Computed values

When a slab model of the antipolar orthorhombic Pbca HfO2 (100) surface (free-standing, 6 cation layers) (indexed to lattice parameters 10.0, 5.2 and 5.0 Å, peroxo groups on both faces, from 2 added O per 26 Å² cell on each) is calculated with HSE06 on r²SCAN+rVV10 geometries (remark: not checked against measurements), the surface energy (mean of both faces, relative to the crystal and free O2 at 0 K) is 2.32 J/m2, the energy relative to the bulk monoclinic (P21/c) phase and free O2 at 0 K is 692.0 meV per cation, the energy of the crystal that it was cut from relative to the bulk monoclinic (P21/c) phase is 57.8 meV per cation, the energy change from the bare film (per O added as a peroxide, taking up O2, negative if favorable) is 0.302 eV, the magnitude of the difference between its faces' vacuum levels is 1.47 eV and the change in ionisation energy from the bare film (from the bulk band edge, mean of both faces) is 1.17 eV. We ran r²SCAN on r²SCAN+rVV10 geometries on a slab model of the orthorhombic Pca21 Hf0.5Zr0.5O2 (100) surface (free-standing, 6 cation layers) (polar axis along c, alternating Hf and Zr planes, 1 HF adsorbed per 26 Å² surface cell on each side) (remark: not checked against measurements) and found that its surface energy (mean of both faces, relative to the crystal and free HF at 0 K) is 0.09 J/m2, its energy relative to the bulk monoclinic (P21/c) phase and free HF at 0 K is 77.9 meV per cation, its energy of the crystal that it was cut from relative to the bulk monoclinic (P21/c) phase is 54.6 meV per cation and its energy change from the bare film (per HF taken up, negative if favorable) is -2.410 eV. We ran PBEsol on r²SCAN+rVV10 geometries on a free-standing (001) slab of tetragonal (P42/nmc) ZrO2 with 4 cation layers (indexing cell: 3.6 × 3.6 × 5.2 Å, adsorbates: none) (remark: not checked against measurements) and found that its surface energy (mean of both faces) is 1.34 J/m2, its energy relative to the bulk monoclinic (P21/c) phase is 618.4 meV per cation, its energy of the crystal that it was cut from relative to the bulk monoclinic (P21/c) phase is 78.7 meV per cation and its magnitude of the difference between its faces' vacuum levels is 0.00 eV.